[r2SCAN+rVV10] (110) Pd5Te surface (space group C2/m): surface energy per unit area = 1.4 J/m^2
[r2SCAN+rVV10] (100) Ag2AsS2 surface (space group Pc) (remark: may be polar): surface energy per unit area = 0.3 J/m^2
[DFT (r2SCAN)] (101) Y5Ir4Ge10 surface (space group P4/mbm): surface energy per unit area = 1.4 J/m^2
[DFT (r2SCAN)] (100) MgBe2Se3 surface (space group Cmc2_1): surface energy per unit area = 0.4 J/m^2
[DFT (r2SCAN)] Sr2ZrPt7Ge3 (space group I-4m2), (118) surface: surface energy per unit area = 1.2 J/m^2
[DFT (r2SCAN)] (110) CsCl-type LiHg surface: surface energy per unit area = 0.6 J/m^2
[DFT (r2SCAN)] AgCuCdGeSe4 (space group I-4), (102) surface: surface energy per unit area = 0.4 J/m^2
[DFT (r2SCAN)] Cu8In (space group I4/mmm), (211) surface: surface energy per unit area = 1.4 J/m^2